Se-doped wurtzite Zn0.67Mg0.33O (2.08% anion substitution) (fully relaxed, single Zn32Mg16O47Se SQS) was studied in r2SCAN (remark: the same calculation in r2SCAN+rVV10 missed its lab check), where its ion-clamped dielectric constant perpendicular to c equals 3.72 and its ε∞,∥ equals 3.79. (Zn, Ti)-codoped w-GaN with Zn on 16.7% and Ti on 16.7% of cation sites ((0001)-oriented film at +2% biaxial strain, single Ga32Zn8Ti8N48 special quasirandom structure) was studied in PBEsol (remark: the same calculation in r2SCAN+rVV10 missed its lab check), where its ion-clamped dielectric constant perpendicular to c equals 6.87 and its ε∞,∥ equals 7.15.